Calculated properties

crystal; space group; system; functional; result; experiment
Ge₃PtSr; I4mm, #107; uniaxially strained by +2.4% along [001]; HSE06; lowest optical phonon at the zone centre (negative if imaginary) 93.19 cm⁻¹; -
wurtzite-derived MoN₄Zn₃; -; biaxially strained by -1% in the (001) plane; PBEsol; "lowest optical phonon at the zone centre (negative if imaginary) 103.9 cm⁻¹; mean electronic relative permittivity 7.835; long-wavelength refractive index (mean over directions) 2.799"; -
AgInPdPt; Pmmm, #47; -; HSE06; lowest optical phonon at the zone centre (negative if imaginary) 94.77 cm⁻¹; -
Au₂B₂CLa; I4/mmm, #139; -; r2SCAN; lowest optical phonon at the zone centre (negative if imaginary) 44.67 cm⁻¹; -
InLiRh₂; Fm3̄m, #225; -; PET-OMat-S (machine-learned potential); lowest optical phonon at the zone centre (negative if imaginary) 135.6 cm⁻¹; -
AlB4N5; R3m; -1% biaxial strain in the (0001) plane; r2SCAN; "lowest optical phonon at the zone centre (negative if imaginary) 182.6 cm⁻¹; mean lattice thermal conductivity at 300 K 225.3 W/(m K); lattice thermal conductivity across the c axis at 300 K 294.2 W/(m K); mean lattice thermal conductivity at 300 K with a single isotope of each element 278.5 W/(m K)"; -
CdCl₆Ge₂; C2/m, #12; -; r2SCAN+rVV10; lowest optical phonon at the zone centre (negative if imaginary) -70.58 cm⁻¹; -
TiAl3-type Ni₃Ta; -; biaxially strained by -2.4% in the (100) plane; EAM (force field); lowest optical phonon at the zone centre (negative if imaginary) 182.3 cm⁻¹; -
chalcopyrite CdP₂Sn; -; applied [110]–[001] shear of +1.5%; PBEsol; lowest optical phonon at the zone centre (negative if imaginary) 56.21 cm⁻¹; -
In₄O₈Sn; C2/m, #12; uniaxially strained by -2.4% along [001]; r2SCAN; "lowest optical phonon at the zone centre (negative if imaginary) 62.36 cm⁻¹; mean electronic relative permittivity 4.017; long-wavelength refractive index (mean over directions) 2.004"; -
AgAuNa₂S₂; P6̄m2, #187; -; HSE06; lowest optical phonon at the zone centre (negative if imaginary) 15.79 cm⁻¹; -
Al₂Cu₂YZr; P6̄m2, #187; at the lattice parameters of YZrCu₂Ga₂; PET-MAD-S 1.6 (machine-learned potential); lowest optical phonon at the zone centre (negative if imaginary) 119.8 cm⁻¹; -
LiVO3; Cm; -; r2SCAN+D3(BJ)-ATM; "lowest optical phonon at the zone centre (negative if imaginary) 16.84 cm⁻¹; mean electronic relative permittivity 2.818; long-wavelength refractive index (mean over directions) 1.679"; -
CuMoPt₂; P4/mmm, #123; -; PBEsol; lowest optical phonon at the zone centre (negative if imaginary) 99.03 cm⁻¹; -
NiO₃Si; R3c, #161; -; HSE06; lowest optical phonon at the zone centre (negative if imaginary) 234.7 cm⁻¹; -
AsBiPSbTi₄; P2/m, #10; biaxially strained by -3% in the (001) plane; r2SCAN; lowest optical phonon at the zone centre (negative if imaginary) 72.62 cm⁻¹; -
Al₂S₃Y; P3̄m1, #164; -; PET-OMat-S (machine-learned potential); lowest optical phonon at the zone centre (negative if imaginary) 73.46 cm⁻¹; -
Ge₃Y; Cmcm, #63; -; r2SCAN; lowest optical phonon at the zone centre (negative if imaginary) 57.62 cm⁻¹; -
In2Al; C2/m; -; PET-OMAD-S (machine-learned potential); lowest optical phonon at the zone centre (negative if imaginary) 44.77 cm⁻¹; -
AlBiCu₂O₆; R3, #146; -; r2SCAN; lowest optical phonon at the zone centre (negative if imaginary) -525.6 cm⁻¹; -
Ir6SiGe; I-42m; -; r2SCAN; lowest optical phonon at the zone centre (negative if imaginary) 59.18 cm⁻¹; -
CuPt4; I4/m; -; MEAM (force field); lowest optical phonon at the zone centre (negative if imaginary) 101.0 cm⁻¹; -
Sc4SiSe3; I4/mmm; -1% uniaxial strain along [100]; PET-OMAD-S (machine-learned potential); lowest optical phonon at the zone centre (negative if imaginary) 91.38 cm⁻¹; -
Hf₄N; Pm3̄m, #221; uniaxially strained by -2.25% along [001], zero transverse strain; r2SCAN; lowest optical phonon at the zone centre (negative if imaginary) 111.4 cm⁻¹; -
In₃Mg; I4/mmm, #139; -; HSE06; lowest optical phonon at the zone centre (negative if imaginary) 67.91 cm⁻¹; -
CSe₂TaV; P3m1, #156; biaxially strained by -0.75% in the (112̄0) plane; rVV10; lowest optical phonon at the zone centre (negative if imaginary) 100.5 cm⁻¹; -
Rh3PtGa2; P-3m1; -; r2SCAN; lowest optical phonon at the zone centre (negative if imaginary) 104.8 cm⁻¹; -
AlGa₂Sb₃; I4̄m2, #119; uniaxially strained by +2.4% along [100]; r2SCAN; "lowest optical phonon at the zone centre (negative if imaginary) 59.36 cm⁻¹; mean lattice thermal conductivity at 300 K 36.13 W/(m K); lattice thermal conductivity across the c axis at 300 K 38.35 W/(m K); mean lattice thermal conductivity at 300 K with a single isotope of each element 36.86 W/(m K)"; -
As₂Ca₂SSr₂; I4/mmm, #139; -; PBEsol; lowest optical phonon at the zone centre (negative if imaginary) -31.40 cm⁻¹; -
TeZn; P3m1, #156; -; r2SCAN; "lowest optical phonon at the zone centre (negative if imaginary) 21.20 cm⁻¹; mean electronic relative permittivity 7.753; long-wavelength refractive index (mean over directions) 2.784"; TeZn (cubic, F-43m): electronic permittivity 7.3 (300 K), refractive index 2.684 (at 10000 nm)
AgCd2AlTe4; I-42m; +1.5% biaxial strain in the (001) plane; r2SCAN; lowest optical phonon at the zone centre (negative if imaginary) 33.42 cm⁻¹; -
InN₃Sc₂; I4/mmm, #139; P = 20 GPa; r2SCAN; "lowest optical phonon at the zone centre (negative if imaginary) 148.0 cm⁻¹; mean lattice thermal conductivity at 300 K 35.40 W/(m K); lattice thermal conductivity across the c axis at 300 K 40.74 W/(m K); mean lattice thermal conductivity at 300 K with a single isotope of each element 35.46 W/(m K)"; -